| Compound | Space group | System | Theory | Remark | Result |
|---|---|---|---|---|---|
| orthorhombic Li₂MnGeO₄ | Pmn2₁ | - | r2SCAN+U, by a search for non-collinear orders | - | net moment with spins free to turn 0.00 μB per formula unit |
| hexagonal dilithium sulfide | P6₃/mmc | (0001) slab | r2SCAN meta-GGA | perhaps lowered by a distortion | surface energy 0.29 J/m² |
| cubic Dy₆Mn₂₃ | Fm-3m | (110) slab | r2SCAN meta-GGA | - | surface energy 1.58 J/m² |
| tetragonal cerium(IV) orthosilicate | I4₁/amd | - | AFQMC on the volume (against r2SCAN) | - | correction by AFQMC to the volume -1.7 % |
| thortveitite-type Sc2Ge2O7 | C2/m | - | HSE06 hybrid DFT | - | computed least direct gap 6.31 eV |
| monoclinic ScHfSi₂ | P2₁/m | (001) slab | r2SCAN meta-GGA | - | work function 3.56 eV |
| tetragonal VMo₂O₆ | P4₂/mnm | - | r2SCAN+U | - | states at Fermi level 0.196 per eV per atom |
| tetragonal Ti₂MoPb | P4/mmm | - | r2SCAN meta-GGA | - | shear modulus 57 GPa; Young's modulus 149 GPa |
| tetragonal Pr₂Co₃RuSi₄ | P-4m2 | - | r2SCAN meta-GGA | - | volume 16.1 Å³ per atom |
| tetragonal BiNiO₄ | I4₁md | - | HSE06 hybrid DFT | - | Young's modulus in HSE06 177 GPa; shear modulus 68.1 GPa; bulk modulus 148 GPa; shear modulus of the softest plane and direction 19.2 GPa |
| orthorhombic LiMnH₃ | Pmmn | (111) slab | r2SCAN meta-GGA | - | work function 3.68 eV |
| tetragonal HgCd₂ | I4/mmm | - | r2SCAN meta-GGA | - | volume 22.8 Å³ per atom |